First-principles data

OH-terminated m-HfO2(001) (7.6 bridging OH nm⁻²), surface O atom (bonded to 2 Hf, and to Hf of the adsorbate; 0.2 Å below the adsorbate-free surface's top heavy atom) beside the adsorbed product of the step O-H* + (O)2Hf(NMe2)2* → (O)3Hf(NMe2)* + HNMe2 (earlier: Hf(NMe2)4 binds at O-H and loses NMe2 as HNMe2, then the grafted group loses NMe2 as HNMe2 to another O-H), coverage = 0.95/nm2 by r2SCAN ΔSCF on r2SCAN+rVV10 geometries (remark: its lab check passed, but had no case like this; the product may have lower forms) => O 1s BE (vs. E_vac of the adsorbate-free surface, one-point calibration to experiment) 535.48 eV, O 1s binding energy shift relative to the substrate peak 0.17 eV, ΔBE_initial(O 1s) vs. substrate peak 0.03 eV, screening component of the substrate-referenced oxygen 1s binding-energy shift 0.14 eV
non-crystalline In-Zn oxide of metal composition In:Zn = 5:1, In atom (bonded to 6 O; to 5 O without the defect; 2.88 Å from the defect) at interstitial H (charge -1; as a hydroxyl; nearest metals Zn at 2.4 Å, In at 2.6 Å, In at 2.6 Å, In at 2.7 Å and In at 2.9 Å) by r2SCAN meta-GGA (remark: not checked against measurements; a learned potential made the glass; metals trap two of the electrons, and in HSE06 such forms are almost never as stable as charge +1; includes a lasting rearrangement of the glass; without the cell's charged background, about 0.2 eV higher per unit of positive charge; with the core hole its sign may differ) => initial-state In 1s binding energy relative to the average for indium in the defect-free film 0.03 eV, initial-state ΔBE(In 1s) vs. the same atom without the defect -0.27 eV
wolfram (Pm-3n, No. 223), I trapped at a vacancy, most stable inequivalent W site, I coordinated by 14 W, vacancy formation included, I from HI releasing H2 by PBEsol on rescaled r2SCAN geometries (remark: not checked against measurements) => dissolution energy neglecting zero-point vibrations 4.36 eV, dissolution energy with r2SCAN zero-point correction 4.37 eV
Si–N scission by OH⁻(aq) at SiF2-NH in cyclo-SiF2NH(SiH2NH)3 (Si3N4 cluster model), extra explicit waters: 3, etchant: 1 M, mechanism: associative, path: alternative to the lowest found by ωB97M-V/SMD//B3LYP-D4 (remark: this method missed its lab check; ωB97M-V's Si-N barriers are far below those from measured etch rates) => Gibbs free energy barrier at 25 °C (largest rise from the reactants or any preceding minimum) 63.8 kJ mol⁻¹
wurtzite aluminium nitride, substitutional Ga on the Al site neighboring substitutional Ca on the Al site, charge 0, spin 1/2, about C1 symmetry, nucleus: N with 4 Al at 1.86 to 1.91 Å, 2.79 Å from the atom with the most spin by r2SCAN on HSE06 geometries (remark: in a test radical the isotropic part was over 25% off the all-electron value) => isotropic hyperfine parameter A_iso of ¹⁴N 4.56 MHz, nitrogen-14 anisotropic hyperfine parameter (A∥ − a)/2 3.38 MHz
reaction Ni(Me-amd)2* → Ni(CH3NC(CH3)NCH2)(Me-amd)* + H* on Ni/Si-terminated NiSi(111) precovered with 7.8 Ni per nm², 1.54 nm² cell, Me-amd: N,N'-dimethylacetamidinate by r2SCAN+rVV10//rev-vdW-DF2 (remark: the same calculation in rev-vdW-DF2 missed its lab check on clean surfaces' barriers; the surface itself rearranges) => activation energy (Ea) relative to the adsorbed reactant state 0.56 eV, transition-state energy relative to the gas-phase reactant -4.35 eV, difference in gas-referenced transition-state energy between the covered and clean surfaces (covered − clean) -0.50 eV
clean platinum (111) surface, ordered monolayer of the amine C6H7N (R-NH2 → RNH2*, R = phenyl), 3.75 molecules/nm², 1 per cell by BEEF-vdW on rev-vdW-DF2 geometries (remark: not checked against measurements) => ΔE_rxn per molecule (vs uncoated surface + gas, negative if favourable) -0.63 eV, work function Φ of the uncoated substrate 5.93 eV
SiHI2 adsorbed on Si-terminated NbSi2(10-12) precovered with 3.9 N(CH3)2 per nm², 1.53 nm² cell by rev-vdW-DF2 (remark: the surface itself rearranges; a bond is so stretched that an adsorbate may be little more than its pieces; the layer rearranges into a higher form than its reference, and a lower one may exist; an adsorbed state may be short-lived) => adsorbate Si–I bond length 2.59 angstrom
Ca at the Σ7 (321)[-111] symmetric tilt grain boundary in bcc Mo, one solute atom per 0.93 nm² by RPBE (remark: only its sign in r2SCAN was checked against measurements) => Rice-Wang change in cleavage work per impurity atom (negative when embrittling), impurity left in place on cleavage -1.47 eV
Ge(111):H (1 H per top Ge), etch step (*Ge)SiH3 + HF(g) → *GeH + SiH3F(g) (HF breaking the last Si-Ge back bond), 1.25 nm² supercell by HSE06-D3(BJ)//r2SCAN+rVV10 with a CCSD(T) cluster correction (remark: not checked against measurements) => adsorption energy of the pre-reaction complex (negative if exothermic) -0.13 eV, E(separated products) − E(separated reactants) -0.80 eV, reaction energy from separated reactants to adsorbed products -0.95 eV, E_des of the gaseous product 0.15 eV
H interstitial in an amorphous Sn-Zn mixed oxide (Sn:Zn = 1:1 by moles of metal), mean value over the sites by DD-PBE0 (remark: a learned potential made the glass; not checked against measurements; only 5 of 18 sites gave a value; in r2SCAN it would probably ionise first at most sites; a larger cell would probably lower r2SCAN's barrier at some sites) => easiest single-hop barrier for conversion of metal-bound hydrogen to hydroxyl, charge state -1 0.80 eV
aqueous cleavage of the Ge-Ge bond of GeH-Ge at a corner of a ten-atom cage cut from germanium and capped with H, as on a (111) face (a cluster model of germanium) by F⁻, explicit solvation by 3 extra waters, 1 molar etchant, direct channel, not via an adduct by ωB97M-V/SMD//B3LYP-D4 (remark: this method missed its lab check) => electronic energy of the entrance-channel complex relative to the separated-reactant asymptote -33.1 kJ mol⁻¹, ΔEel(INT, bond cleaved, new group on the central atom) vs. separated reactants 69.0 kJ mol⁻¹, Eel(TS2) − Eel(separated reactants) for Ge-O bond formation and H transfer 111.9 kJ mol⁻¹, electronic energy of the post-reaction complex with respect to the separated reactants 28.6 kJ mol⁻¹
the reaction RhCl(PF3)* → RhCl* + PF3* on Rh(100) by harmonic transition-state theory on r2SCAN+rVV10//rev-vdW-DF2 (remark: the same calculation in rev-vdW-DF2 missed its lab check on barriers; an earlier saddle may be higher) => log10 of the forward rate constant in s⁻¹ at 200 °C 12.5, log10 of the forward rate constant in s⁻¹ at 300 °C 12.4, log10 of the forward rate constant in s⁻¹ at 400 °C 12.4, log10 kb (s⁻¹ per site, unit coverages) at 300 °C 11.3
Ni(CO)4* → Ni(CO)3* + CO* on Si-terminated NiSi2(111) with 15.6 preadsorbed Si atoms/nm², 1.15 nm² surface supercell by r2SCAN+rVV10//rev-vdW-DF2 (remark: the same calculation in rev-vdW-DF2 missed its lab check on clean surfaces' barriers; it binds differently on the clean surface) => difference in gas-referenced transition-state energy between the covered and clean surfaces (covered − clean) 0.32 eV
In dangling bond with two P and one O back bonds near the interface between Al2O3 and In-terminated InP(001), 0.4 Å into the InP from interface 2, the lower cation-terminated (001) face of InP against Al2O3, total charge 0, reaction: In-H + H2O → In-OH + H2 by r2SCAN meta-GGA (remark: one path at one site in one model; an end point may not be fully relaxed; not checked against measurements) => energy of the activated complex (ref. charge-neutral passivated site alone and free H2O) 0.24 eV, energy of the final configuration relative to an isolated uncharged passivated centre and one H2O molecule in vacuum -0.99 eV
cubic BAs (F-43m), Pb on B's site by HSE06 hybrid DFT (remark: a further charge may be stable; this method missed its lab check) => highest thermodynamically stable charge state 1 e, lowest thermodynamically stable charge state 0.00 e
non-crystalline In-Ga oxide of metal composition In:Ga = 1:2, O atom (bonded to 1 In and 2 Ga at 1.88 to 2.11 Å), melt-quench model no. 7, without defects by HSE06 on r2SCAN geometries (remark: such values missed their lab check; a learned potential made the glass) => C_Q (e²qQ/h) of ¹⁷O 5.28 MHz
SiH2Cl2 adsorbed on bare zinc-blende ZnS(110), coverage 0.82 per nm², intact by HSE06-D3//r2SCAN+rVV10 (remark: the same calculation in r2SCAN+rVV10 missed its lab check) => binding energy to the surface (negative if bound) -0.72 eV
wurtzite gallium mononitride (P63mc, No. 186), substitutional Si on the N site, charge state q = 0, spin S = 1/2 by PBEsol (partly with r2SCAN force constants) + T-matrix (remark: not checked against measurements; leaves out scattering by the defect's spin or reorientation; the change in the bonds probably reaches beyond the atoms calculated; from a small supercell, whose images affect the defect strongly) => frequency of the lowest phonon-scattering resonance, sharp or broad, determined from scattering phase shifts 3.2 THz
single Zr atom adsorbed at the B step edge (triangular microfacet) of Hf(0001) by DFT (PBEsol) (remark: the same calculation in r2SCAN+rVV10 missed its lab check on barriers; the saddle is unconfirmed) => Ea for hopping along the step foot 0.133 eV
hexafluoroacetylacetone (enol) adsorbed on bare TiN(111), ending in Ti, molecular adsorption, coverage 1.08 nm⁻² by r2SCAN+rVV10 (remark: the slab's magnetism is unchecked; the slab's magnetism is probably much exaggerated; at best metastable, as a reacted form is lower in r2SCAN+rVV10) => shortest F_ads–Ti_surf bond distance 2.42 angstrom, shortest C_ads–Ti_surf bond distance 2.08 angstrom, shortest O_ads–Ti_surf bond distance 2.04 angstrom, largest-magnitude change in C-O bond length on adsorption (signed) 0.197 angstrom, largest C-C bond length change, adsorbed minus free molecule 0.136 angstrom, largest-magnitude change in C-F bond length on adsorption (signed) 0.085 angstrom
reaction H2* → 2 H* on Al-terminated RuAl(100) precovered with 3.7 N(CH3)2 per nm², 1.07 nm² surface supercell by r2SCAN+rVV10//rev-vdW-DF2 (remark: not checked against measurements; the layer rearranges into a lower form than its reference; the layer has a lower arrangement that the search missed) => energy change of the surface reaction, each species adsorbed on its own -0.66 eV
bond-switching model of amorphous SiO2 at normal density, one HF molecule by r2SCAN on r2SCAN+rVV10 geometries (remark: not checked against measurements; the glass is a bond-switching model) => median Ea for permeation (highest transition state on the easiest route through the glass vs. the free gas, n = 5 cells) 0.06 eV, overall diffusion barrier along the optimal minimum-energy path (MEP) through the glass, referenced to the lowest-energy site (5-cell median) 0.44 eV
Si–N bond rupture upon H3PO4 attack on the silicon nitride model compound SiF3-NHSiH3 in aqueous media, 6 additional explicit water molecules, 1 M etchant, associative mechanism by PBE0-D3(BJ)/SMD//B3LYP-D4 (remark: this method missed its lab check; ωB97M-V's Si-N barriers are far below those from measured etch rates) => Gibbs free energy barrier at 25 °C (largest rise from the reactants or any preceding minimum) 40.9 kJ mol⁻¹, decadic logarithm of the Eyring–Polanyi rate per bond in s⁻¹ at 25 °C with etchant at 1 mol dm⁻³ 5.6
pristine (101) facet of anatase TiO2, surface Ti atom (bonded to 5 O, and to O of the adsorbate; 0.7 Å below the adsorbate-free surface's top heavy atom) beside intact adsorbed acetone, coverage = 0.86/nm2 by HSE06 ΔSCF on r2SCAN+rVV10 geometries (remark: its calibration, in a metal, may not carry over; less sure for a transition metal in a compound) => Ti 2p3/2 BE (vs. E_vac of the adsorbate-free surface, one-point calibration to experiment) 463.75 eV
Al7BN8 (Cm, No. 8), Fe interstitial, atomically ordered alloy by HSE06 hybrid DFT (remark: a lower state may be missing; less sure for a partly filled d or f shell; the host's gap may be too narrow; this method missed its lab check) => (+3/+2) thermodynamic transition level above the valence band edge 0.91 eV, (+3/+2) thermodynamic transition level below the conduction band edge 4.13 eV, (+2/+1) thermodynamic transition level above the valence band edge 1.72 eV, (+2/+1) thermodynamic transition level below the conduction band edge 3.32 eV, (+1/0) thermodynamic transition level above the valence band edge 2.99 eV, (+1/0) thermodynamic transition level below the conduction band edge 2.05 eV
ordered Hf0.5Zr0.5O2 (Pc, No. 7), vacant O site neighboring substitutional Ta on the Hf site, polar orthorhombic phase, Hf and Zr in alternate (001) planes, charge 0, spin 1/2, on the O site with 2 Hf and 2 Zr at a mean 2.19 Å, about C1 symmetry, nucleus: Zr with 6 O at 2.07 to 2.36 Å, 3.27 Å from the atom with the most spin by DD-PBE0 on HSE06 geometries (remark: hardly checked against measurements for such a metal; the isotropic part is numerically unsure by about 3 MHz; the isotropic part lacks core polarization) => ⁹¹Zr isotropic hyperfine coupling constant 13.2 MHz
a C dangling bond (backed by three C) with added H near the interface of SiO2 on diamond(111), 0.9 Å into the diamond from interface 2 by HISS (remark: one site in one model; a lower structure may be missing; not checked against measurements) => passivation reaction energy (negative if exothermic) exchanging atoms with H2 molecules (Fermi level at mid-gap of diamond) -2.29 eV
(0001)-oriented hexagonal La2O3 with a hydroxylated surface carrying 10.0 OH sites per nm², surface O atom (bonded to 2 La, and to Si of the adsorbate; 0.1 Å above the adsorbate-free surface's top heavy atom) beside reacted SiCl4 (split into Cl3Si (on O) and Cl (on La)), coverage = 0.83/nm2 by r2SCAN ΔSCF on r2SCAN+rVV10 geometries (remark: its lab check passed, but had no case like this; one of several forms of this termination; the surface is metastable, as it has a lower form; the substrate's O line converged slowly; other products may be lower; a little less sure, as it converged slowly) => O 1s binding energy shift relative to the substrate peak 2.18 eV, screening component of the substrate-referenced oxygen 1s binding-energy shift 1.06 eV
non-crystalline Ga-Zn oxide of metal composition Ga:Zn = 1:5, O atom (of those within 4 Å) whose 1s level changes most at an O vacancy (charge +2) by LAK ΔSCF on r2SCAN geometries (remark: not checked against measurements; a learned potential made the glass; without the cell's charged background, about 0.2 eV higher per unit of positive charge; some sites include a lasting rearrangement of the glass) => average O 1s binding energy shift of 29 sites with respect to the O average in the defect-free film 0.41 eV, O 1s core-level binding energy shift relative to the O average in the defect-free film (minimum over 29 sites) -0.86 eV, highest of 29 site-resolved oxygen 1s binding-energy shifts, with the oxygen mean in the defect-free film taken as zero 1.29 eV, relative O 1s binding energy (O mean in the defect-free film set to zero), mean across the 5 sites with 1 Ga + 2 Zn coordination 0.53 eV, relative O 1s binding energy (O mean in the defect-free film set to zero), mean across the 12 sites with 1 Ga + 3 Zn coordination 0.51 eV, mean O 1s core-level binding-energy shift over the 3 sites bonded to 3 Zn (relative to the O mean in the defect-free film) -0.57 eV
single Ir dopant replacing a host atom 4.5 Å under the Pd(111) surface by RPBE on rescaled rev-vdW-DF2 geometries (remark: the same calculation in rev-vdW-DF2 missed its lab check on pure metals) => ΔE_sub (Ir from Ir(s), Pd to Pd(s)) 0.44 eV
hydroxylated monoclinic ZrO2(001) (bridging OH density 7.5 nm⁻²), those unreacted O-H bonds that were held in place (2 per cell) around the step O-H* + MoO2Cl2 → O-MoO2Cl* + HCl, 1.1 nm² supercell by finite-field PBEsol (remark: not checked against measurements; each bond is taken as a local mode) => sum of the infrared intensities of their stretching vibrations before the step, for light polarized along the surface normal 11 km/mol